DFT results

InP (indium(III) phosphide), (001)-plane biaxial strain: -3% by PBE+D3(BJ) → lowest zone-center optical phonon frequency (negative if imaginary) 302.9 1/cm
BiAlO3 in R3m, +2.4% biaxial strain in the (0001) plane by MACE-MPA-0 (machine-learned potential) → E_strained − E_unstrained 13.79 meV/atom, mean in-plane stress (negative in compression) 7.483 GPa